Simulation summary

Compound; Space group; System; Method; Remark; Result
PdZrSb2; -; (100) film, about 8 Å thick (on the ordered crystal's own axes), with Bi for the outermost Sb; rVV10; doubtful; average DOS within approximately ±0.2 eV of the Fermi level 0.693 states/eV per atom
TaRh3; P63/mmc; -; r2SCAN+SOC; -; average DOS within approximately ±0.2 eV of the Fermi level 0.651 states/eV per atom
La2YSc; R3m; -; DFT-r2SCAN; -; "average DOS within approximately ±0.2 eV of the Fermi level 1.441 states/eV per atom; ⟨v_F⟩ 2.252 10⁵ m/s"
diindium selenide (In₂Se); P-3m1; -; DFT-PBEsol; -; "average DOS within approximately ±0.2 eV of the Fermi level 0.310 states/eV per atom; ⟨v_F⟩ 9.137 10⁵ m/s"